Calculations on BaZrO₃ with the perovskite structure ((110) film at -2% biaxial strain, space group Imma) with LDA (remark: not checked against measurements) yield a computed bandgap energy of 3.31 eV.